DFT results

r2SCAN run on monoclinic Ba2Si3O8 (P2_1, no. 4) finished: depth of the self-trapped hole's level = 2.63 eV, hole self-trapping energy = 1.18 eV
r2SCAN run on tetragonal Y2Ti2O5S2 (I4/mmm, no. 139) finished: depth of the self-trapped hole's level = 0.56 eV, hole self-trapping energy = 0.02 eV
r²SCAN+rVV10 run on hexagonal BaGa(BO3)F2 (P6_3/m, no. 176) finished: depth of the self-trapped hole's level = 2.50 eV, hole self-trapping energy = 0.97 eV
r2SCAN run on orthorhombic Ca2SnO4 (Pbam, no. 55) finished: depth of the self-trapped hole's level = 1.58 eV, hole self-trapping energy = 0.57 eV
r2SCAN run on AlGeO3 (P-31m) finished: depth of the self-trapped hole's level = 1.15 eV, hole self-trapping energy = 0.23 eV
r2SCAN run on monoclinic RbPO3 (P2_1/c, no. 14) finished: depth of the self-trapped hole's level = 2.72 eV, hole self-trapping energy = 1.195 eV
r2SCAN run on α-Pb3V2O8 finished: depth of the self-trapped hole's level = 1.12 eV, hole self-trapping energy = 0.33 eV, depth of the level of a hole self-trapped on O = 0.00 eV
r2SCAN run on Sc6WO12 (R-3) finished: depth of the self-trapped hole's level = 1.90 eV, hole self-trapping energy = 0.60 eV, depth of the level of a hole self-trapped on O = 1.90 eV
r2SCAN run on monoclinic Sm3OSF5 (Pm, no. 6) finished: depth of the self-trapped hole's level = 1.57 eV, hole self-trapping energy = 0.65 eV, hole hopping barrier = 0.287 eV
r2SCAN run on Mg3BN3 (P63/mmc) finished: depth of the self-trapped hole's level = 0.84 eV, hole self-trapping energy = 0.23 eV
r2SCAN run on monoclinic LaYO2(O2) (Cm, no. 8) finished: depth of the self-trapped hole's level = 2.11 eV, hole self-trapping energy = 0.944 eV
r2SCAN run on Ga8O5(BO4)(BO3)3 (Cm) finished: depth of the self-trapped hole's level = 2.53 eV, hole self-trapping energy = 1.184 eV
r2SCAN run on rhombohedral SrAl2As2O7 (R32, no. 155) finished: depth of the self-trapped hole's level = 2.42 eV, hole self-trapping energy = 1.06 eV
r2SCAN run on tetragonal Li3BN2 (P4_2/mnm, no. 136) finished: depth of the self-trapped hole's level = 1.15 eV, hole self-trapping energy = 0.271 eV
r2SCAN run on corundum-type Mg4Ta2O9 (P-3c1, no. 165) finished: depth of the self-trapped hole's level = 2.28 eV, hole self-trapping energy = 0.86 eV, depth of the level of a hole self-trapped on O = 2.28 eV
r2SCAN run on rhombohedral Na8Al6Si6O25 (R3, no. 146) finished: depth of the self-trapped hole's level = 2.11 eV, hole self-trapping energy = 1.058 eV
r2SCAN run on monoclinic Sc2GeO5 (C2/c, no. 15) finished: depth of the self-trapped hole's level = 2.03 eV, hole self-trapping energy = 0.75 eV
r2SCAN run on two-layer pseudowollastonite (CaSiO3) finished: depth of the self-trapped hole's level = 2.72 eV, hole self-trapping energy = 1.048 eV
r2SCAN run on orthorhombic SrAl2S4 (Cccm, no. 66) finished: depth of the self-trapped hole's level = 1.05 eV, hole self-trapping energy = 0.18 eV
r2SCAN run on Nd2Ta2O7Cl2 (C2/m) finished: depth of the self-trapped hole's level = 1.59 eV, hole self-trapping energy = 0.51 eV
r2SCAN run on orthorhombic Ca5Ga6O14 (Cmc2_1, no. 36) finished: depth of the self-trapped hole's level = 2.51 eV, hole self-trapping energy = 1.08 eV, depth of the level of a hole self-trapped on O = 2.51 eV
r2SCAN run on triclinic CdGe2O5 (P-1, no. 2) finished: depth of the self-trapped hole's level = 1.92 eV, hole self-trapping energy = 0.78 eV
r2SCAN run on rhombohedral In3AlO6 (R-3, no. 148) finished: depth of the self-trapped hole's level = 1.03 eV, hole self-trapping energy = 0.357 eV
r2SCAN run on monoclinic Ga2Ge2O7 (C2/c, no. 15) finished: depth of the self-trapped hole's level = 2.56 eV, hole self-trapping energy = 1.017 eV
r²SCAN+rVV10 run on triclinic Li2W2O7 (P-1, no. 2) finished: depth of the self-trapped hole's level = 2.25 eV, hole self-trapping energy = 0.87 eV, depth of the level of a hole self-trapped on O = 2.25 eV
r²SCAN+rVV10 run on tetragonal Ga2TeS2 (I4_1md, no. 109) finished: depth of the self-trapped hole's level = 0.29 eV, hole self-trapping energy = 0.07 eV
r²SCAN+rVV10 run on orthorhombic Sr2ZnS3 (Pnma, no. 62) finished: depth of the self-trapped hole's level = 0.48 eV, hole self-trapping energy = 0.03 eV
r2SCAN run on Ag2GeO3 (P212121) finished: depth of the self-trapped hole's level = 0.46 eV, hole self-trapping energy = 0.04 eV, depth of the level of a hole self-trapped on O = 0.00 eV
r2SCAN run on monoclinic BaZr5O11 (P2_1/c, no. 14) finished: depth of the self-trapped hole's level = 2.48 eV, hole self-trapping energy = 1.031 eV
r²SCAN+rVV10 run on N2O4 (Im-3) finished: depth of the self-trapped hole's level = 2.15 eV, hole self-trapping energy = 0.841 eV
r²SCAN+rVV10 run on Sr3Ga3N5 (P-1) finished: depth of the self-trapped hole's level = 0.51 eV, hole self-trapping energy = 0.07 eV
r2SCAN run on orthorhombic Ba2La2O5 (Cmce, no. 64) finished: depth of the self-trapped hole's level = 1.43 eV, hole self-trapping energy = 0.489 eV